Simulation summary

r²SCAN+rVV10 run on Cl-covered Ge(001)-2×1, reaction SiH4(g) + Cl* → H* + SiH3Cl(g) (exchange with a surface group; the two bonds swap partners) at a surface Ge atom, 2.56 nm² cell finished: R(H-Ge) in the transition-state geometry, new bond = 1.68 Å, R(Si-Cl) in the transition-state geometry, new bond = 2.59 Å, R(H-Si) in the transition-state geometry, bond broken = 1.68 Å, R(Ge-Cl) in the transition-state geometry, bond broken = 2.77 Å, lower bound on the imaginary frequency of the transition state = 189 1/cm
r²SCAN+rVV10 run on otherwise adsorbate-free Ge(001)-(2×1), reaction SiH2* → SiH* + H* (decomposition of an adsorbed fragment; the group's H moves to a surface Ge atom that is two bonds from its site) bridging the two atoms of one dimer (Ge and Sn), periodic surface cell, 2.56 nm² (remark: the surface rearranged as it relaxed) finished: R(H-Ge) in the transition-state geometry, new bond = 1.88 Å, R(Si-H) in the transition-state geometry, bond broken = 1.72 Å, lower bound on the imaginary frequency of the transition state = 125 1/cm
r²SCAN+rVV10 run on Ge monolayer on Si(001)-(2×1), bare except at the reaction site, reaction BH2* → BH* + H* (decomposition of an adsorbed fragment; the group's H moves to a surface Ge atom that is three or more bonds from its site, and its B atom bonds to a surface Ge atom that is bonded to its site) at the two atoms of one dimer (Ge-BH2 and Ge-H), periodic surface cell, 2.36 nm² (remark: the surface rearranged as it relaxed) finished: R(H-Ge) in the transition-state geometry, new bond = 1.71 Å, R(B-Ge) in the transition-state geometry, new bond = 2.04 Å, R(B-H) in the transition-state geometry, bond broken = 1.93 Å, lower bound on the imaginary frequency of the transition state = 879 1/cm